Calculated properties

## Rh2Cu2Zn (R-3m)
r²SCAN results
volumetric mass density: 10.25 g/cm3
average distance from each atom to its closest neighbor: 2.594 Å
cell length a: 2.654 Å
lattice parameter c: 31.75 Å
mean Rh-site bond distance (CN = 12): 2.650 Å

## stannite CFTS
GGA-PBEsol results
remark: not the ground state
volumetric mass density: 4.688 g/cm3
average distance from each atom to its closest neighbor: 2.281 Å
cell length a: 5.384 Å
lattice parameter c: 10.51 Å
mean Fe-site bond distance (CN = 4): 2.246 Å
expt.: density = 4.4 g/cm³ (stannite), a = 5.47, c = 10.75 Å (tI16 sphalerite superstructure)

## Au2Sn3Pb (P-4m2)
r²SCAN results
volumetric mass density: 10.17 g/cm3
average distance from each atom to its closest neighbor: 2.918 Å

## CrCo8 (I4/mmm)
r²SCAN results
volumetric mass density: 8.643 g/cm3
average distance from each atom to its closest neighbor: 2.429 Å
cell length a: 7.536 Å
lattice parameter c: 3.542 Å
mean Co-site bond distance (CN = 12): 2.504 Å